| crystal | space group | case | method | remark | result |
|---|---|---|---|---|---|
| WMoSe$_{4}$ | P-3m1 | (0001) plane strained biaxially by +4.5% | GFN1-xTB (tight binding) | - | energy difference ΔE with respect to the unstrained lattice 40.13 meV atom⁻¹; average in-plane stress (tensile positive) 6.890 GPa |
| Y$_{3}$Sc$_{3}$InN$_{7}$ | R3m | (0001) plane strained biaxially by -0.75% | PBEsol | - | energy difference ΔE with respect to the unstrained lattice 2.040 meV atom⁻¹; average in-plane stress (tensile positive) -3.244 GPa |
| VNbCB | R3m | +3% uniaxial strain along [0001], other dimensions held | PET-MAD-S 1.6 (machine-learned potential) | - | energy difference ΔE with respect to the unstrained lattice 13.95 meV atom⁻¹; uniaxial stress σ (positive in tension) 13.71 GPa |
| SnGe$_{3}$Te$_{4}$ | Pm | (001) plane strained biaxially by +3% | rev-vdW-DF2 | - | energy difference ΔE with respect to the unstrained lattice 11.24 meV atom⁻¹; average in-plane stress (tensile positive) 1.996 GPa |
| L12 NiPt$_{3}$ | Pm-3m | -3.6% biaxial strain in (110), no Poisson relaxation | PBE | doubtful | energy difference ΔE with respect to the unstrained lattice 73.72 meV atom⁻¹; average in-plane stress (tensile positive) -23.93 GPa |
| SiO2 | P6222 | +3% biaxial strain in the (10-10) plane | PBE | - | energy difference ΔE with respect to the unstrained lattice 15.79 meV atom⁻¹; average in-plane stress (tensile positive) 5.994 GPa |
| alumotantite (aluminum tantalate) | - | (100) plane strained biaxially by -3% | PBE | doubtful | energy difference ΔE with respect to the unstrained lattice 24.24 meV atom⁻¹ |
| Ti2N2O | Cmc21 | -1% uniaxial strain along [100] | PBEsol | - | energy difference ΔE with respect to the unstrained lattice 0.492 meV atom⁻¹; uniaxial stress σ (positive in tension) -1.057 GPa |
| SnSi$_{3}$ | P3m1 | under uniaxial strain of +0.8% in the [11-20] direction | MS2 | doubtful: it includes the strain energy of another functional's geometry | energy difference ΔE with respect to the unstrained lattice -0.123 meV atom⁻¹ |
| InSbTe3 | - | sheet, +0.8% biaxial strain in its plane | PBEsol | - | energy difference ΔE with respect to the unstrained lattice 0.610 meV atom⁻¹; mean in-plane stress (σ$_{xx}$ + σ$_{yy}$)/2 (negative in compression) 0.599 N/m |
| Ni$_{2}$AuIn$_{3}$ | Cmmm | under uniaxial strain of +1% in the [010] direction | PET-OMat-S (machine-learned potential) | - | energy difference ΔE with respect to the unstrained lattice 0.561 meV atom⁻¹; uniaxial stress σ (positive in tension) 0.957 GPa |
| NbNi9Ga2 | P4/mmm | +2% biaxial strain in the (001) plane | PBEsol | - | energy difference ΔE with respect to the unstrained lattice 6.004 meV atom⁻¹; average in-plane stress (tensile positive) 4.341 GPa |
| TaNb$_{2}$N$_{3}$ | Pmn2$_{1}$ | (001) plane strained biaxially by -1.6% | r2SCAN | doubtful | energy difference ΔE with respect to the unstrained lattice 14.25 meV atom⁻¹ |
| Pt$_{3}$PdSi$_{4}$ | Pm | +3.6% biaxial strain in (100), no Poisson relaxation | SevenNet-l3i5 (machine-learned potential) | - | energy difference ΔE with respect to the unstrained lattice 34.41 meV atom⁻¹; average in-plane stress (tensile positive) 8.839 GPa |
| Hg$_{2}$Zn$_{4}$Se$_{3}$Te$_{3}$ | P3m1 | sheared by +4.5% between the [11-20] and [0001] axes | SevenNet-l3i5 (machine-learned potential) | - | energy difference ΔE with respect to the unstrained lattice 2.469 meV atom⁻¹; τ$_{shear}$ 0.605 GPa |
| Na$_{5}$Cl$_{4}$Br | R-3m | (0001) plane strained biaxially by -0.75% | PBEsol | - | energy difference ΔE with respect to the unstrained lattice 0.574 meV atom⁻¹; average in-plane stress (tensile positive) -0.337 GPa |
| Sr$_{5}$Si$_{3}$ | I4/mcm | +1.5% biaxial strain in (001), no Poisson relaxation | PET-OMat-S (machine-learned potential) | - | energy difference ΔE with respect to the unstrained lattice 2.948 meV atom⁻¹; average in-plane stress (tensile positive) 1.018 GPa |
| ScZnAlO$_{4}$ | R3m | (0001) plane strained biaxially by +1% | PET-OMAD-S (machine-learned potential) | - | energy difference ΔE with respect to the unstrained lattice 1.980 meV atom⁻¹; average in-plane stress (tensile positive) 2.883 GPa |
| GeSi2O6 | C222 | -1.2% biaxial strain in the (001) plane | rigid-ion Morse (force field) | - | energy difference ΔE with respect to the unstrained lattice 1.770 meV atom⁻¹; average in-plane stress (tensile positive) -1.595 GPa |
| CdZnS$_{2}$ | P3m1 | (11-20) plane strained biaxially by -3% | PBE | - | energy difference ΔE with respect to the unstrained lattice 12.01 meV atom⁻¹; average in-plane stress (tensile positive) -2.769 GPa |
| ScAlN$_{2}$ | R-3m | under uniaxial strain of +1% in the [11-20] direction | PET-OMat-S (machine-learned potential) | - | energy difference ΔE with respect to the unstrained lattice 1.029 meV atom⁻¹; uniaxial stress σ (positive in tension) 3.351 GPa |
| In$_{3}$GaN$_{4}$ | P-43m | (001) plane strained biaxially by +1.5% | PET-OMat-S+D3(BJ) (machine-learned potential) | - | energy difference ΔE with respect to the unstrained lattice 3.377 meV atom⁻¹; average in-plane stress (tensile positive) 2.445 GPa |
| TaNbCN | Pm | (001) plane strained biaxially by +1% | SevenNet-l3i5 (machine-learned potential) | - | energy difference ΔE with respect to the unstrained lattice 4.219 meV atom⁻¹; average in-plane stress (tensile positive) 5.878 GPa |
| CoNi$_{5}$Al$_{6}$ | P2/m | (001) plane strained biaxially by -2.4% | EAM (force field) | - | energy difference ΔE with respect to the unstrained lattice 10.60 meV atom⁻¹; average in-plane stress (tensile positive) -6.121 GPa |